Calculated properties

Within r²SCAN+rVV10, MgMn6Sn5Ge (P6mm) (remark: doubtful: it includes the strain energy of another functional's geometry) is found to have a mixing enthalpy with respect to P6/mmm MgMn6Sn6 and P6/mmm MgMn6Ge6 of 32.95 meV per atom.